Computed values

UV2 [Fd-3m]; LDA; E_f 0.21 eV atom⁻¹
MnSe [P63/mmc]; r2SCAN (remark: not the ground state; doubtful: it relaxed to a cell whose proportions differ from the given one's by over 8%); bulk modulus 73 GPa